| compound | symmetry | system | theory | remark | result |
|---|---|---|---|---|---|
| Li5CuO4 (lithium copper oxide) | C2/m | - | PBE0 | - | calculated widest gap in the density of states around EF 3.510 eV; calculated HOMO-LUMO energy gap ΔEHL 3.510 eV |
| Pt3AgCu8 intermetallic | C2/m | (001) slab, 12.8 Å thin film | PET-OMat-S (machine-learned potential) | doubtful: the cells may differ in a second way, such as a distortion that only some of them made, so their differences needn't come from the stated change | surface energy 1.48 J/m^2 |
| ZrNb2Mo intermetallic | P4/mmm | (110) slab, 6.8 Å thin film | HSE | - | N(E) within ~0.2 eV of EF 0.903 states/eV per atom |
| W7Ag intermetallic | Cmmm | (010) slab, 6.6 Å thin film | HSE | doubtful: it includes the strain energy of another functional's geometry | surface energy 3.29 J/m^2 |
| Ni2Cu3Al3 intermetallic | P-62m | - | HSEsol | - | calculated bandgap energy 0.00 eV |
| LiMnZrS4 | Imma | - | BEEF-vdW | - | largest on-site spin moment 3.719 μB |
| Sc3ZrO (scandium zirconium oxide) | Cm | - | HSE | - | volume 19.3 Å³ per atom |
| Mg2MnI6 (magnesium manganese iodide) | - | neutral magnesium vacancy defect in a sheet, 36 atoms per supercell | HISS | - | ionization potential (IP) 6.72 eV |
| TiTaAlN (titanium tantalum aluminum nitride) | P-6m2 | (11-20) slab, 6.0 Å thin film | r²SCAN+SOC | - | calculated bandgap energy 0.00 eV |
| Cd4HgS3Te2 | Cm | (010) surface, 8.6 Å film | HISS | - | calculated Eg (direct) 2.538 eV |
| Cd8S7Se | Pmm2 | neutral cadmium vacancy defect (site 5 of 6), 32-atom cell, μi = μi(pure element) | HSE | doubtful: it includes the strain energy of another functional's geometry | defect formation energy 4.83 eV |
| YSc4AlN6 (yttrium scandium aluminum nitride) | P3m1 | neutral antisite yttrium on the aluminum sublattice, 48-atom cell, μi = μi(pure element) | r²SCAN | - | defect formation energy -0.35 eV |
| CdAtCl | C2 | - | HSE | - | calculated bandgap energy 3.11 eV |
| InGaAsSb | P2221 | (110) slab, 17.3 Å thin film | r²SCAN+rVV10+SOC | - | electron affinity (EA) 4.20 eV |
| InPbClI2 | - | tellurium on the iodine site in a sheet, 25% Te doping | HSE | doubtful | work function 4.78 eV |
| kotulskite (PdTe) | P63/mmc | (10-10) slab, 7.2 Å thin film | DFT-LDA | - | surface energy 0.74 J/m^2 |